Computed values

the gas-phase silylation NbBr5 + SiHCl3 → Nb(SiCl3)Br4 + HBr; ωB97X-D3(BJ) (remark: an atom bridges the metal and another atom in the product); molar reaction entropy Δ_rS at T = 298 K and p = 1 bar -18.9 J/(mol K); ZPE contribution to the enthalpy of reaction -6.5 kJ/mol
hydroxylated hexagonal La2O3(0001) surface at a coverage of 10.0 OH nm⁻², B atom (in B2H6; bonded to 4 H) of reacted B2H6 (rearranged), adsorbate coverage of 0.83 per nm²; r²SCAN+rVV10 (remark: one of several forms of this termination; the surface is metastable, as it has a lower form; other products may be lower); shortest B-H bond distance 1.20 Å; max. B-H bond distance 1.30 Å; z coordinate relative to the highest non-hydrogen atom of the slab without adsorbate 1.4 Å
gas-phase protolysis Rh(EtCp)(chd) + HCOOH → Rh(HCOO)(chd) + EtCpH, EtCpH: 1-ethylcyclopentadiene, chd: 1,3-cyclohexadiene; PBE0-D3(BJ)//ωB97X-D3(BJ) (remark: the same calculation in ωB97M-V missed its lab check on transition metals' reaction enthalpies); molar reaction enthalpy Δ_rH at T = 298 K 101.6 kJ/mol
C (Fd-3m), As on C's site next to Be on C's site, in its lowest form at each charge; HSE06; ΔE^f (q = -1, E_F = E_v, hydrostatic, ΔV/V_0 = -1.5%) 612 meV; ΔE^f (q = -1, E_F = E_v, hydrostatic, ΔV/V_0 = +1.5%) -602 meV; formation energy shift for q = -1 at E_F = E_V under -2% in-plane biaxial strain on (001), energetically preferred orientation 1296 meV; formation energy shift for q = -1 at E_F = E_V under +2% in-plane biaxial strain on (001), energetically preferred orientation -1660 meV; change in defect formation energy at -1% strain under uniaxial stress along [110] for charge state -1, most favorable orientation, Fermi level at the VBM 282 meV; change in defect formation energy at +1% strain under uniaxial stress along [110] for charge state -1, most favorable orientation, Fermi level at the VBM -434 meV